{"compound": "SnIrO4", "space_group": "Cmmm", "method": "DFT-r2SCAN", "Ir-site μ_spin magnitude (incl. SOC) [μB]": 0.31}
{"compound": "SrIrF6", "space_group": "P-1", "method": "DFT-r2SCAN", "Ir-site μ_spin magnitude (incl. SOC) [μB]": 0.09, "total spin moment (SOC included) [μB per formula unit]": 0.17}
{"compound": "V3Co2Pt2", "space_group": "Cmmm", "method": "DFT-r2SCAN", "Co-site μ_spin magnitude (incl. SOC) [μB]": 1.47, "total spin moment (SOC included) [μB per formula unit]": 0.21}